Simulation summary

| Crystal | System | Method | Remark | Mean phonon-defect scattering rate from the force-constant change alone (2 THz) [ns⁻¹] | Mean phonon-defect scattering rate from the force-constant change alone (3 THz) [ns⁻¹] | Mean phonon-defect scattering rate from the force-constant change alone (4 THz) [ns⁻¹] | Mean phonon-defect scattering rate from the force-constant change alone (6 THz) [ns⁻¹] | Mean phonon-defect scattering rate from the force-constant change alone (8 THz) [ns⁻¹] | Mean phonon-defect scattering rate from the force-constant change alone (12 THz) [ns⁻¹] |
|---|---|---|---|---|---|---|---|---|---|
| zinc blende carborundum | As_Si center, charge state +1, free-carrier scattering neglected, defect concentration 1 × 10²⁰ cm⁻³ | HSE06 (partly with r²SCAN force constants) + T-matrix and Boltzmann transport | the same calculation in r2SCAN missed its lab check on dopants that give free carriers; the defect's scattering is probably a little low | 0.0024 | 0.017 | 0.069 | 0.41 | 1.8 | 4.2 |